{"compound": "tetragonal GeSi₃", "space_group": "P-4m2", "method": "r2SCAN + spin-orbit coupling", "remark": "The undoped crystal's own electrons and holes change the coefficient by 10 μV/K or more up to 10¹⁸ per cm³ at 600 K and up to 10¹⁹ at 900 K, and the second set's often at heavier doping and lower temperature too. Those values hang on the gap, and on giving electrons and holes the same relaxation time. r2SCAN usually makes a gap too narrow. HSE06 gives these bands a gap of 0.89 eV", "σ/τ at zero doping and T = 300 K [×10¹⁸ per Ω m s]": 4.8e-05, "σ/τ at zero doping and T = 600 K [×10¹⁸ per Ω m s]": 0.027, "σ/τ at zero doping and T = 900 K [×10¹⁸ per Ω m s]": 0.33}
{"compound": "Hg", "space_group": "P6/mmm", "method": "DFT (r2SCAN)", "remark": "has imaginary modes", "frequency of the most unstable phonon mode [cm-1]": -9, "highest phonon frequency ω_max [cm-1]": 73}
{"compound": "K3Ag3As2", "space_group": "R-3m", "system": "holes", "method": "HSE06 + spin-orbit coupling", "maximum S²σ/τ at 300 K for abs(S) ≥ 100 μV/K [×10¹⁰ W/(m K² s)]": 5.5}
{"compound": "rhombohedral Ba₃AgSbO₆", "space_group": "R-3c", "method": "DFT (r2SCAN)", "remark": "without LO-TO splitting", "highest Γ-point phonon frequency [cm-1]": 605}
{"compound": "β2-Na₂ThF₆", "method": "DFT (r2SCAN)", "closest Th–F contact distance [Å]": 2.27, "closest Na–F contact distance [Å]": 2.28}
{"compound": "La2MgTiO6", "space_group": "P21/c", "method": "DFT (r2SCAN)", "Fröhlich coupling constant αh": 3.7, "Fröhlich α for electrons": 4.0}
{"compound": "tetragonal TiGeO₄", "space_group": "I-4m2", "method": "DFT (r2SCAN)", "calculated min. direct gap [eV]": 3.06}
{"compound": "cubic HoRh₃C", "space_group": "Pm-3m", "system": "holes in the valence band", "method": "r2SCAN + spin-orbit coupling", "remark": "The undoped crystal's own electrons and holes change the coefficient by 10 μV/K or more up to 10²⁰ per cm³ at 300 K, up to 10²¹ at 600 K and up to 10²¹ at 900 K, and the second set's often at heavier doping and lower temperature too. Those values, of which some even have their sign reversed, hang on the overlap, and on giving electrons and holes the same relaxation time. r2SCAN can close a real gap. In the DFT code and without spin-orbit coupling, HSE06 gives these bands no gap", "S (900 K, doping 1e+18 cm⁻³) [μV K⁻¹]": -5, "S (900 K, doping 1e+19 cm⁻³) [μV K⁻¹]": -5, "S (900 K, doping 1e+20 cm⁻³) [μV K⁻¹]": -1, "S (900 K, doping 1e+21 cm⁻³) [μV K⁻¹]": 35}
{"compound": "orthorhombic YPtGe₂", "space_group": "Immm", "system": "holes in the valence band", "method": "r2SCAN + spin-orbit coupling", "remark": "The undoped crystal's own electrons and holes change the coefficient by 10 μV/K or more up to 10²¹ per cm³ at 300 K, up to 10²¹ at 600 K and up to 10²¹ at 900 K, and the second set's often at heavier doping and lower temperature too. Those values hang on the overlap, and on giving electrons and holes the same relaxation time. HSE06 gives these bands no gap", "peak thermoelectric power factor per relaxation time at 300 K [×10¹⁰ W/(m K² s)]": 0.19, "peak thermoelectric power factor per relaxation time at 600 K [×10¹⁰ W/(m K² s)]": 1.3, "peak thermoelectric power factor per relaxation time at 900 K [×10¹⁰ W/(m K² s)]": 2.6}
{"compound": "hexagonal AcBr₃", "space_group": "P6₃/m", "system": "600 K", "method": "r2SCAN+rVV10", "third- to second-order force ratio F3/F2 in percent at classical thermal displacements": 26, "percentage of the inverse lifetime of heat-carrying phonons due to four-phonon collisions": 10, "percentage contribution of tunneling to thermal conductivity": 18}
{"compound": "triclinic FeVO₄·H₂O", "space_group": "P-1", "method": "r2SCAN+U", "rms atomic displacement of iron per Cartesian direction at 298 K [Å]": 0.078, "rms atomic displacement of vanadium per Cartesian direction at 298 K [Å]": 0.072, "rms atomic displacement of oxygen per Cartesian direction at 298 K [Å]": 0.106, "rms atomic displacement of hydrogen per Cartesian direction at 298 K [Å]": 0.190}
{"compound": "rhombohedral Mg₂ScNbO₆", "space_group": "R3", "system": "electron carriers", "method": "r2SCAN + spin-orbit coupling", "peak thermoelectric power factor per relaxation time at 300 K [×10¹⁰ W/(m K² s)]": 24, "peak thermoelectric power factor per relaxation time at 600 K [×10¹⁰ W/(m K² s)]": 35, "peak thermoelectric power factor per relaxation time at 900 K [×10¹⁰ W/(m K² s)]": 36}
{"compound": "tetragonal BeCN₂", "space_group": "I-4m2", "method": "DFT (r2SCAN)", "remark": "signs depend on the cell's orientation", "13 component of the linear electro-optic tensor r [pm/V]": 0.37, "51 component of the linear electro-optic tensor r [pm/V]": -0.36}
{"compound": "t-Na₃PS₄", "method": "DFT (r2SCAN)", "ordinary index of refraction no (E ⊥ c)": 1.969, "refractive index for polarisation parallel to the c-axis": 1.957}
{"compound": "triclinic RbSbBrF₃", "space_group": "P-1", "method": "hybrid DFT (HSE06)", "clamped-ion dielectric permittivity ε(∞)": 2.79, "refractive index": 1.67, "Δn": 0.155, "reflectivity below the band gap": 0.063, "electronic contribution to the polarizability [Å³ per formula unit]": 12.0}
{"compound": "monoclinic BiSe₂", "space_group": "C2/m", "system": "600 K", "method": "r2SCAN+rVV10", "median free path of the heat carriers [nm]": 10, "κ-weighted median phonon speed [km/s]": 1.5, "median τph (heat carriers) [ps]": 6.6}
{"compound": "BaGa2SiSe6", "space_group": "P1", "system": "at 300 K", "method": "r2SCAN+rVV10", "50% thermal conductivity accumulation frequency at 100 nm grain size [cm-1]": 33, "90% thermal conductivity accumulation frequency at 100 nm grain size [cm-1]": 110}
{"compound": "tetragonal AgCuIn₂S₄", "space_group": "I-42m", "method": "DFT (r2SCAN)", "static relative permittivity": 11.6}
{"compound": "Hg3BeS4", "space_group": "I-42m", "system": "holes", "method": "r2SCAN + spin-orbit coupling", "remark": "The undoped crystal's own electrons and holes change the coefficient by 10 μV/K or more up to 10¹⁸ per cm³ at 900 K, and the second set's often at heavier doping and lower temperature too. Those values hang on the gap, and on giving electrons and holes the same relaxation time. r2SCAN usually makes a gap too narrow. HSE06 gives these bands a gap of 1.38 eV", "maximum S²σ/τ at 300 K for abs(S) ≥ 100 μV/K [×10¹⁰ W/(m K² s)]": 17}
{"compound": "monoclinic Ca₅Si₂N₆", "space_group": "C2/m", "method": "DFT (r2SCAN)", "rms atomic displacement of calcium per Cartesian direction at 298 K [Å]": 0.096, "rms atomic displacement of silicon per Cartesian direction at 298 K [Å]": 0.067, "rms atomic displacement of nitrogen per Cartesian direction at 298 K [Å]": 0.084}
{"compound": "hexagonal CrMoSe₂S₂", "space_group": "P-6m2", "system": "600 K", "method": "r2SCAN+rVV10", "median phonon group velocity (heat-carrying modes, κ_max direction) [km/s]": 2.7, "median lifetime of phonons carrying heat along the best-conducting direction [ps]": 15}
{"compound": "monoclinic AgMg₂InS₄", "space_group": "Cm", "method": "DFT (r2SCAN)", "remark": "signs depend on the cell's orientation", "frequency-doubling coefficient d12 [pm/V]": 9.25, "frequency-doubling coefficient d31 [pm/V]": -3.20, "frequency-doubling coefficient d11 [pm/V]": 0.98, "frequency-doubling coefficient d33 [pm/V]": -0.84, "frequency-doubling coefficient d32 [pm/V]": 0.31, "frequency-doubling coefficient d13 [pm/V]": -0.07}
{"compound": "A-type Dy₂O₃", "system": "holes in the valence band", "method": "r2SCAN + spin-orbit coupling", "S (300 K, doping 1e+18 cm⁻³) [μV K⁻¹]": 524, "S (300 K, doping 1e+19 cm⁻³) [μV K⁻¹]": 330, "S (300 K, doping 1e+20 cm⁻³) [μV K⁻¹]": 166, "S (300 K, doping 1e+21 cm⁻³) [μV K⁻¹]": 96}
{"compound": "Mn4SiO7", "space_group": "P63", "system": "at 300 K", "method": "r2SCAN+U", "50% thermal conductivity accumulation frequency at 100 nm grain size [cm-1]": 81, "90% thermal conductivity accumulation frequency at 100 nm grain size [cm-1]": 261}
{"compound": "CoGaAlO4", "space_group": "P4122", "system": "at 600 K", "method": "r2SCAN+U", "κL [W/mK]": 8.7, "lattice thermal conductivity κ_pure of isotopically pure material [W/mK]": 8.7, "lattice thermal conductivity κL for 100 nm grains [W/mK]": 5.4, "thermal diffusivity due to phonons [mm²/s]": 2.3, "CV per unit volume [MJ/(m³ K)]": 3.79, "heat-capacity-weighted anharmonic phonon linewidth as a percentage of frequency": 2.9}
{"compound": "orthorhombic La₃InS₆", "space_group": "P2₁2₁2", "method": "DFT (r2SCAN)", "remark": "without LO-TO splitting", "highest Γ-point phonon frequency [cm-1]": 368}
{"compound": "orthorhombic BaYAuTeSe₂", "space_group": "Cmcm", "system": "electron carriers", "method": "HSE06 + spin-orbit coupling", "S (600 K, doping 1e+18 cm⁻³) [μV K⁻¹]": -600, "S (600 K, doping 1e+19 cm⁻³) [μV K⁻¹]": -402, "S (600 K, doping 1e+20 cm⁻³) [μV K⁻¹]": -209, "S (600 K, doping 1e+21 cm⁻³) [μV K⁻¹]": -62}
{"compound": "Bi3AsS6", "space_group": "Cmc21", "system": "electrons", "method": "r2SCAN + spin-orbit coupling", "remark": "The undoped crystal's own electrons and holes change the coefficient by 10 μV/K or more up to 10¹⁸ per cm³ at 900 K, and the second set's often at heavier doping and lower temperature too. Those values hang on the gap, and on giving electrons and holes the same relaxation time. r2SCAN usually makes a gap too narrow. HSE06 gives these bands a gap of 1.38 eV", "S (300 K, doping 1e+18 cm⁻³) [μV K⁻¹]": -637, "S (300 K, doping 1e+19 cm⁻³) [μV K⁻¹]": -438, "S (300 K, doping 1e+20 cm⁻³) [μV K⁻¹]": -241, "S (300 K, doping 1e+21 cm⁻³) [μV K⁻¹]": -50}
{"compound": "Sc3OsC4", "space_group": "C2/m", "system": "electrons", "method": "HSE06 + spin-orbit coupling", "S (900 K, doping 1e+18 cm⁻³) [μV K⁻¹]": 30, "S (900 K, doping 1e+19 cm⁻³) [μV K⁻¹]": 30, "S (900 K, doping 1e+20 cm⁻³) [μV K⁻¹]": 29, "S (900 K, doping 1e+21 cm⁻³) [μV K⁻¹]": 20}
{"compound": "hexagonal Li₃As", "space_group": "P6₃/mmc", "system": "electron carriers", "method": "HSE06 + spin-orbit coupling", "S (600 K, doping 1e+18 cm⁻³) [μV K⁻¹]": -485, "S (600 K, doping 1e+19 cm⁻³) [μV K⁻¹]": -290, "S (600 K, doping 1e+20 cm⁻³) [μV K⁻¹]": -118}
{"compound": "tetragonal Y₃C₄", "space_group": "P4/mnc", "system": "300 K", "method": "DFT (r2SCAN)", "remark": "metallic, and in good metals electrons carry most of the heat; the lattice part leaves out scattering by electrons, so may be too high", "κL [W/mK]": 3.5, "lattice thermal conductivity κ_pure of isotopically pure material [W/mK]": 3.5, "lattice thermal conductivity κL for 100 nm grains [W/mK]": 2.4, "thermal diffusivity due to phonons [mm²/s]": 1.6, "CV per unit volume [MJ/(m³ K)]": 2.11, "heat-capacity-weighted anharmonic phonon linewidth as a percentage of frequency": 1.7}
{"compound": "orthorhombic Ba₂SnSe₃F₂", "space_group": "Pnma", "method": "r2SCAN+rVV10", "hull distance [meV atom⁻¹]": 0.0, "cohesive energy [eV atom⁻¹]": 4.66, "D_calc [g/cc]": 5.48, "formation energy E_f calculated with spin–orbit coupling (SOC) [eV atom⁻¹]": -2.431}